With HISS, we obtain for a substitutional Zr impurity at the Ta site (Zr_{Ta}) in cubic K4Ta3NbO12 [Im-3m] (1 in 6) a calculated max. energy gap near EF of 3.845 eV, a calculated energy separation between the highest filled and lowest empty states of 0.000 eV and a largest on-site spin moment of 0.082 Bohr magnetons. With HSEsol, we obtain for the (010) surface of Hf2NbAl [Cmcm] (14.8 Å film) a work function Φ of 3.86 eV. Calculations on rhombohedral Pd5Sn [R32] with SevenNet-l3i5 (machine-learned potential) (remark: without LO-TO splitting) yield a highest optical phonon frequency at Γ of 186 1/cm. With HISS, we obtain for hexagonal Y4SnN2S [P-6m2] a density of states within about 0.4 eV of the Fermi energy of 0.278 states/eV per atom. Calculations on Y2Co2Ga [C2/m] with PBEsol yield a density of states within about 0.4 eV of the Fermi energy of 1.036 states/eV per atom, a spin polarization ratio near the Fermi energy of -7.21 % and a largest on-site spin moment of 0.258 Bohr magnetons. With MACE-MPA-0 (machine-learned potential), we obtain for tetragonal Nb2Co2GaAs [I-42d] a volume of 15.8 Å³/atom. With PBEsol, we obtain for a (110) slab of HfTi2Se (about 10 Å thick (on the ordered crystal's own axes), with Mn for the outermost Ti) a total magnetic moment per atom of 0.49 μB per atom. With r2SCAN-L, we obtain for a neutral Hf monovacancy (V_{Hf}) in cubic HfZrFe4 [F-43m] (24-atom cell) a density of states within about 0.4 eV of the Fermi energy of 0.775 states/eV per atom, a spin polarization ratio near the Fermi energy of -14.88 %, a total magnetic moment per cell of 26.17 Bohr magnetons and a largest on-site spin moment of 2.226 Bohr magnetons. Calculations on monoclinic Nb2MoWSe8 [Pm] with optB88-vdW (remark: doubtful: it includes the strain energy of another functional's geometry) yield an E_form of -0.74 eV per atom. With PET-OMat-S (machine-learned potential), we obtain for tetragonal CsK3Na4Se2Te2 [I4mm] a volume of 34.2 Å³/atom. With HSE06, we obtain for the (010) surface of HgZn4SeTe4 [Cm] (4.3 Å film) a VBM depth below vacuum of 5.94 eV. With r²SCAN, we obtain for a (101) slab of tetragonal TaMoN [P4/nmm] (8.6 Å film) a calculated VBM–CBM gap of 0.00 eV. Calculations on a (010) slab of monoclinic TiAlNb2C4 [C2/m] (4.6 Å film) with r2SCAN+SOC yield a work function Φ of 4.27 eV. Calculations on a (010) slab of orthorhombic Sc5HfZn6 [Cmmm] (14.0 Å film) with r²SCAN yield a density of states within about 0.2 eV of the Fermi energy of 0.988 states/eV per atom. With r2SCAN+rVV10, we obtain for a (11-20) slab of hexagonal KZnP [P-6m2] (8.1 Å film) an electron affinity χ of 2.19 eV. With vdW-DF2, we obtain for fluorite-type PtSn2 [Fm-3m] a density of states within about 0.4 eV of the Fermi energy of 0.386 states/eV per atom. With r²SCAN, we obtain for a substitutional C impurity at the N site (C_{N}) (site 3 of 4) in tetragonal Sc6InN7 [I4/mmm] (14.3% C) (remark: doubtful) a total magnetic moment per cell of 0.305 Bohr magnetons and a largest on-site spin moment of 0.125 Bohr magnetons. With HSE06, we obtain for a neutral V-on-Li antisite in Li2BaMnV2O8 [P-3] (42-atom cell) a calculated max. energy gap near EF of 1.485 eV, a calculated energy separation between the highest filled and lowest empty states of 0.505 eV, a total magnetic moment per cell of 19 Bohr magnetons and a largest on-site spin moment of 4.387 Bohr magnetons. With r2SCAN+D4+SOC, we obtain for a neutral S antisite on the Se site (S_{Se}) (site 2 of 5) in trigonal In4Ga2Se5S [P3m1] (36-atom cell, from the pure elements) a formation energy of -0.24 eV. With rVV10, we obtain for monoclinic CaMnCl6 [C2] a calculated max. energy gap near EF of 1.239 eV and a calculated energy separation between the highest filled and lowest empty states of 1.239 eV. With PBEsol, we obtain for a neutral In antisite on the P site (In_{P}) (site 3 of 4) in triclinic In6GaP4As3 [P1] (28-atom cell) (remark: doubtful) a total magnetic moment per cell of 0.151 Bohr magnetons and a largest on-site spin moment of 0.020 Bohr magnetons. With AM05, we obtain for trigonal BaCo2F6 [P-31m] a largest on-site spin moment of 2.661 Bohr magnetons. Calculations on orthorhombic Nb3MoCN2 [Immm] with PBEsol yield a density of states within about 0.2 eV of the Fermi energy of 0.394 states/eV per atom. Calculations on a substitutional Al impurity at the As site (Al_{As}) in tetragonal ScPd5As [P4/mmm] (1 in 4) with HSE06 yield a density of states within about 0.4 eV of the Fermi energy of 0.157 states/eV per atom.